Computed values

Mo2Tc2C3 (space group P63/mmc, No. 194), (10-10) surface by r2SCAN meta-GGA => vacuum work function 4.86 eV
Ca4Sn3(AsS6O24)(AsO4)(SO4)5 (space group P1, No. 1) by r2SCANh => volume per atom 14.3 Å^3/atom
KNa3B16P20 (space group P-4m2) by r2SCAN meta-GGA => volume per atom 13.8 Å^3/atom
GeSeS (space group C2/c) by r2SCAN meta-GGA => optical dielectric constant calculated with r2SCAN 5.47